| Compound | Theory | Copper–nitrogen bond length in the adsorbate [Å] |
|---|---|---|
| Cu(CH3CH(CH3)NC(CH2)NCH(CH3)CH3) adsorbed on Al/Cu-terminated η2-CuAl(001) (axes b < c < a) | rev-vdW-DF2 | 1.99 |